{"compound": "HfZr3O8", "space_group": "P-4m2", "system": "+1% uniaxial strain along [110]", "method": "DFT-PBEsol", "energy relative to the unstrained structure [meV/atom]": 1.373, "uniaxial stress σ (positive in tension) [GPa]": 4.307}
{"compound": "Co7 Ge7 Pt1 Si1", "space_group": "#8", "system": "(010) plane strained biaxially by -3%", "method": "r2SCAN+rVV10", "energy relative to the unstrained structure [meV/atom]": 14.96, "average of the two in-plane principal stresses (tension taken as positive) [GPa]": -5.133}